DFT results

- InAg2H5 (Cmcm): r²SCAN calculated band gap Eg 0.0 eV
- Mg5BeNiSe8 (Immm): GW (G0W0@HSE06) calculated band gap Eg 1.5 eV
- SnCa2Ba4GeTe8 (C2/m), strained +4.5% in shear between [001] and [010]: B1WC calculated band gap Eg 2.2 eV
- Be3MgGe4P8 (C2), biaxial ε∥ = -0.75%, (001) plane: HSE06 calculated band gap Eg 1.7 eV
- Mo2VSe6 (P-31m): HSE06 calculated band gap Eg 0.0 eV
- IrFeSe3 (Cmc2_1): HSE06 calculated band gap Eg 0.0 eV
- Sc3SbSTe5 (R3m): r2SCAN+D3(BJ) calculated band gap Eg 0.3 eV
- ZrSiC2 (P3m1), +0.75% biaxial strain in the (0001) plane: HSE06@PBE calculated band gap Eg 1.0 eV
- Al2In (P-3m1), -3% biaxial (0001) strain at constant perpendicular cell length: vdW-DF-cx calculated band gap Eg 0.0 eV
- In2PdF5 (P4/mmm), +2% biaxial (001) strain at constant perpendicular cell length: PBEsol calculated band gap Eg 0.0 eV
- CuNb2 (P6_3/mmc), under an applied pressure of 5 GPa: LDA calculated band gap Eg 0.0 eV
- Ni2InBi (P4mm): HSE06 calculated band gap Eg 0.0 eV